DD-RSH-CAM gives C on O's site in monoclinic Y2O3 (C2/m) (site 2a at 0 0 0) a transition level (3+/4+) above Ev of 3.21 eV, a transition level (3+/4+) below Ec of 3.72 eV, an acceptor level (-/0) above Ev of 3.87 eV, an acceptor level (-/0) below Ec of 3.06 eV, a double acceptor level (2-/-) above Ev of 4.52 eV and a double acceptor level (2-/-) below Ec of 2.40 eV. HSE06 hybrid DFT predicts that the Ti-Sr pair (Ti_Hf–Sr_Hf) in monoclinic HfO2 (P2_1/c, monoclinic) (remark: the host may rearrange around Sr_Hf–Ti_Hf(+1); a lower state of Sr_Hf–Ti_Hf(+1) may be missing; shallow levels aren't counted) has a most positive stable charge state of 1 e. r²SCAN+U predicts that the (1 1 -1) Ag2CuFeF7 surface (C2/c, monoclinic) (outermost layer Ag (out of Ag3Fe), subsurface F and F, from the bulk band edges) has an ionization potential (IP) of 6.59 eV. r²SCAN with HSE06 band edges gives a N dopant on an O site (N_O) in La2SiO5 (C2/c, monoclinic) (Wyck. 8f, x/a = 0.12, y/b = 0.22, z/c = 0.31) an unpaired-electron count n_unp at a net charge of +1 of 2, an unpaired-electron count n_unp at a net charge of 0 of 1 and an unpaired-electron count n_unp at a net charge of -1 of 0.00. r²SCAN+rVV10 gives BaRhB (P4/nmm, tetragonal) a nearest-neighbour Rh–B distance of 2.12 Å and a nearest-neighbour Ba–Rh distance of 3.37 Å. r2SCAN meta-GGA gives the (10-10) 2H-YCuO2 surface (P6_3/mmc, hexagonal) (outermost layer CuO2, subsurface 2 Y, from the bulk band edges) a CBM depth below vacuum of 2.13 eV. r²SCAN with HSE06 band edges predicts that a Li dopant on a Sr site (Li_Sr) in SrAl2O4 (P2_1, monoclinic) (at (0.2, 0, 0.03), Wyckoff 2a) (remark: further charges may be stable) has a zero-phonon line (ZPL) for electron capture at q = 0 of 4.28 eV, a lattice relaxation energy for electron capture by the 0 charge state of 1.30 eV, an average phonon energy ⟨ħω⟩ for electron trapping at a defect of charge 0 of 66 meV, a lower bound on the electron–phonon coupling strength (Huang–Rhys S) for electron capture at defect charge 0 of 19.6, a classical nonradiative multiphonon (NMP) barrier for electron capture in charge state 0 of 1.71 eV and a vertical emission energy for radiative electron capture by the 0 state of 2.98 eV. r2SCAN meta-GGA gives the (1 0 0) Dy3Cu4Sn4 surface (Immm, orthorhombic) (outermost layer Dy3Cu4Sn4, subsurface Dy3Cu4Sn4) a specific surface energy of 1.40 J m-2.